DFT results

We ran r²SCAN on Y2FeRu3 (space group R-3m) and found that its DOS at the Fermi level is 0.74 per eV per atom. We ran r²SCAN on Co3NiP2 (space group Pmc2_1) and found that its DOS at the Fermi level is 0.34 per eV per atom.